First-principles data

r2SCAN run on V4SbSe8 (F-43m), (001) surface, 5.1 Å film finished: work function = 5.3 eV
r2SCAN+D3(BJ) run on Ta2Hf3S2Se8 (#8) finished: volume = 23 Å³ per atom
HISS run on Sn3MoS4Te4 (#8) finished: density of states within about 0.4 eV of the Fermi level = 0.312 states/eV per atom
PBEsol run on Al3NiPt2TiHf2 (#38) finished: formation energy = -0.9 eV per atom
r2SCAN run on Au3V2 (#129), (110) surface, thickness t = 9.3 Å (remark: not the ground state; doubtful) finished: surface energy = 1.1 J/m²
r2SCAN run on AuTa4SiC2 (#187), (11-20) surface, thickness t = 7.9 Å finished: mean distance to the nearest neighbour = 2.263 Å, distance between the film's outermost nuclei = 6.713 Å, shortest distance between two atoms = 2.067 Å
r2SCAN run on Mg3ZrCu4 (R-3m), (10-10) surface, 5.1 Å film (remark: doubtful: the cells may differ in a second way, such as a distortion that only some of them made, so their differences needn't come from the stated change) finished: density of states within about 0.2 eV of the Fermi level = 0.614 states/eV per atom
PBEsol+D3(BJ) run on AgLaSrSe3 (#11) finished: calculated smallest direct gap = 1.063 eV
rVV10 run on USAs (#129), neutral As-on-S antisite defect, 24 atoms per supercell finished: density of states within about 0.4 eV of the Fermi level = 1.453 states/eV per atom, spin polarisation near the Fermi level = 72.66 %, net spin moment of the cell = 17.68 μB, largest spin moment on one atom = 1.939 μB
PET-OMAD-S (machine-learned potential) run on In4Au3Sb2 (#71), (010) surface, thickness t = 9.4 Å finished: surface energy = 0.5 J/m²
OFR2 run on Co3ZrB2 (#166), Zr-site Y (site 1 of 2), 1 of 6 replaced (remark: doubtful: it includes the strain energy of another functional's geometry) finished: substitution energy = 0.7 eV
r2SCAN run on Al10PtNiTi2 (#139) finished: density of states within about 0.4 eV of the Fermi level = 0.446 states/eV per atom, energy of mixing from TiNiAl5 and TiPtAl5 in the P4/mmm structure = 1.750 meV/atom
rev-vdW-DF2 run on tin monosulfide (#83) finished: calculated widest gap near the Fermi level = 0.404 eV, calculated gap between filled and empty levels = 0.404 eV [expt.: SnS (orthorhombic, Pnma): band gap = 1.08 eV]
PBEsol run on Pt3Ir (#221), neutral Ir vacancy, supercell size: 32 atoms, chemical potential limit: Ir-rich finished: formation energy = 0.8 eV
PBEsol run on AuMgBa2 (#160), (11-20) surface, thickness t = 9.5 Å finished: density of states within about 0.2 eV of the Fermi level = 0.914 states/eV per atom
HSE06 run on NbRuRhAl, (110) film, about 8 Å thick finished: work function = 4.5 eV